According to r²SCAN, a neutral Fe vacancy in Sc5Fe2Cu [Fmmm, #69] (32-atom cell, μ_i = μ_i(pure element)) (remark: doubtful: the cells may be in different spin or electronic states, so their differences needn't come from the stated change) has a formation energy of -0.28 eV.
According to rVV10, a neutral Ta vacancy (next to 6 Se) in TaWSe2Te2 [P3m1, #156] (36-atom cell, μ_i = μ_i(pure element)) (remark: doubtful: a reported test of magnetic order or of stability may not show what is said of it) has a formation energy of 3.11 eV.
According to MACE-MPA-0 (machine-learned potential), a neutral Al vacancy (site 2 of 4) in Ga4Al4N7P [Cm, #8] (32-atom cell, μ_i = μ_i(pure element)) (remark: doubtful: a label or description may not fit the structure that was computed) has a formation energy of 2.75 eV.
At the HSE06+D3(BJ) level, a neutral Mg antisite on the Zn site (site 1 of 2) in MgSn3Zn2O6 [Cm, #8] (24-atom cell, μ_i = μ_i(pure element)) (remark: doubtful: it includes the strain energy of another functional's geometry) shows a formation energy of -2.31 eV.
According to GGA-PBEsol, a neutral Ca vacancy in SrCaTe4 [P4/nbm, #125] (24-atom cell, μ_i = μ_i(pure element)) has a formation energy of 3.87 eV.
According to r²SCAN, a neutral S vacancy (site 3 of 4) in Cd4ZnS4Te [Imm2, #44] (30-atom cell, μ_i = μ_i(pure element)) has a formation energy of 3.21 eV.
At the rev-vdW-DF2 level, a neutral Rh-on-Ge antisite (5-fold site) in La2Rh4AlGe3 [P-4m2] (30-atom cell, from the pure elements) (remark: doubtful: it includes the strain energy of another functional's geometry) shows a formation energy of 1.63 eV.
At the MACE-MPA-0 (machine-learned potential) level, a neutral Zn antisite on the In site in Hf4ZnInN2 [P-6m2, #187] (32-atom cell, μ_i = μ_i(pure element)) shows a formation energy of 0.06 eV.
At the MACE-MPA-0 (machine-learned potential) level, a neutral Ti antisite on the Ta site in Ti5TaIr2 [P-4m2, #115] (32-atom cell, μ_i = μ_i(pure element)) shows a formation energy of -0.29 eV.
At the vdW-DF level, a neutral Al vacancy (7-fold site) in LaY2Cu2Al7 [C2/m] (36-atom cell, from the pure elements) (remark: doubtful: it includes the strain energy of another functional's geometry) shows a formation energy of 1.88 eV.
At the GGA-PBEsol level, a neutral N vacancy (next to 3 Ca, 1 Ge and 2 Sn) in Ca4Sn3GeN8 [R-3m, #166] (32-atom cell, μ_i = μ_i(pure element)) shows a formation energy of 2.20 eV.
At the HSE level, a neutral P antisite on the Al site (site 2 of 3) in Ga3Al3PAs5 [P1, #1] (24-atom cell, μ_i = μ_i(pure element)) (remark: doubtful: it includes the strain energy of another functional's geometry) shows a formation energy of 3.22 eV.
At the PET-OMat-S (machine-learned potential) level, a neutral Pt antisite on the Fe site (next to 5 Ni and 7 Pt) in Fe3Pt4PdNi4 [Pm, #6] (24-atom cell, μ_i = μ_i(pure element)) shows a formation energy of 0.55 eV.
At the r²SCAN level, a neutral Cu antisite on the Pd site (site 2 of 4) in Zr2Pd9Cu [P4/mmm, #123] (24-atom cell, μ_i = μ_i(pure element)) shows a formation energy of 0.64 eV.
According to r²SCAN, a neutral C interstitial defect in Ir3Pt [I4/mmm, #139] (supercell size: 32 atoms, chemical potential limit: Pt-rich) has a formation energy of 2.19 eV.
At the DFT-LDA level, a neutral Sn interstitial in CaIn2SnTe4 [P2/m] (32-atom cell, from the pure elements) (remark: doubtful: it includes the strain energy of another functional's geometry) shows a formation energy of 0.55 eV.
According to HSE, a neutral Mg vacancy (site 1 of 4) in Mg4Sn3Ge3O16 [P3m1, #156] (26-atom cell, μ_i = μ_i(pure element)) (remark: doubtful: it includes the strain energy of another functional's geometry) has a formation energy of 10.25 eV.
According to GGA-PBEsol, a neutral Ga vacancy (site 2 of 4) in AgIn2Ga9 [P4/mmm, #123] (24-atom cell, μ_i = μ_i(pure element)) has a formation energy of 0.14 eV.
According to r²SCAN, a neutral Pd antisite on the Sc site in Sc2PdCu [Fm-3m, #225] (32-atom cell, μ_i = μ_i(pure element)) has a formation energy of 0.31 eV.
According to r²SCAN, a neutral H interstitial defect in ZrCo3Si2 [C2/m, #12] (36-atom cell, μ_i = μ_i(pure element)) has a formation energy of -0.04 eV.
According to GGA-PBEsol, a neutral Si antisite on the C site (site 2 of 2) in Ge2Si3C3 [Amm2, #38] (32-atom cell, μ_i = μ_i(pure element)) has a formation energy of 0.47 eV.
According to PET-OMAD-S (machine-learned potential), a neutral Si vacancy (5-fold site) in Pt2GeSi2 [P-1, #2] (30-atom cell, μ_i = μ_i(pure element)) has a formation energy of 2.13 eV.
According to DFT-LDA, a neutral Ni vacancy in MgNi [P63/mmc, #194] (supercell size: 36 atoms, chemical potential limit: Ni-rich) (remark: doubtful: it includes the strain energy of another functional's geometry) has a formation energy of 1.27 eV.
At the PET-OMat-S (machine-learned potential) level, a neutral Ni antisite on the Fe site in Fe2Pt3Ni3 [Pmmm, #47] (32-atom cell, μ_i = μ_i(pure element)) shows a formation energy of 0.41 eV.
At the r²SCAN level, a neutral Pt vacancy in La3Pt2NiZn3 [P-62m, #189] (27-atom cell, μ_i = μ_i(pure element)) shows a formation energy of 2.29 eV.
According to HSE, a neutral vanadium vacancy (site 1 of 3) in MoV3Se8 [Pm, #6] (24-atom cell, μ_i = μ_i(pure element)) (remark: doubtful: it includes the strain energy of another functional's geometry) has a formation energy of 4.48 eV.
At the DFT-LDA level, neutral interstitial Ga in In7GaSe6S2 [P1, #1] (32-atom cell, μ_i = μ_i(pure element)) (remark: doubtful: it includes the strain energy of another functional's geometry) shows a formation energy of 1.09 eV.
According to PET-MAD-S 1.6 (machine-learned potential), a neutral Mg vacancy (14-fold site) in Mg4Pd3Au [R-3m, #166] (32-atom cell, μ_i = μ_i(pure element)) has a formation energy of 2.18 eV.
According to PET-OMat-S (machine-learned potential), a neutral Te vacancy (site 2 of 2) in Y8PtGe3Te4 [R-3m, #166] (32-atom cell, μ_i = μ_i(pure element)) has a formation energy of 3.71 eV.
At the r²SCAN level, a neutral Ta antisite on the Sn site (site 2 of 2) in Ta2Sn2S7Se [P3m1, #156] (48-atom cell, μ_i = μ_i(pure element)) (remark: doubtful: it includes the strain energy of another functional's geometry) shows a formation energy of -1.57 eV.
At the rev-vdW-DF2 level, a neutral Ba vacancy in BaSeS [Cmcm, #63] (30-atom cell, μ_i = μ_i(pure element)) (remark: doubtful: it includes the strain energy of another functional's geometry) shows a formation energy of 5.43 eV.
According to PET-OMat-S (machine-learned potential), a neutral Au vacancy (site 1 of 2) in Au4In10Bi [P-1, #2] (30-atom cell, μ_i = μ_i(pure element)) has a formation energy of 1.04 eV.